DFT results

trigonal ordered In₀.₂₅Al₀.₇₅P₀.₅As₀.₅ (#156); r2SCAN meta-GGA; a-axis lattice constant: 4.010 angstrom; lattice parameter c: 13.19 angstrom
Li8N2Te (I41md), P substituting for N, 1 in 8; r2SCAN meta-GGA; a-axis lattice constant: 7.304 angstrom; lattice parameter c: 10.34 angstrom; mean dopant-site bond length (CN = 9): 2.411 angstrom; relative change in volume per atom: 5.411 %
monoclinic Au₂La₃As₄ (#12); r2SCAN meta-GGA; a-axis lattice constant: 14.13 angstrom; b: 4.218 angstrom; lattice parameter c: 8.928 angstrom; density ρ: 8.167 g/cc; mean nearest-neighbour distance: 2.721 angstrom; conventional-cell β: 121.9 °
trigonal ordered HfS₀.₂Se₁.₈ (#156); r²SCAN+D3(BJ); a-axis lattice constant: 3.740 angstrom; lattice parameter c: 30.87 angstrom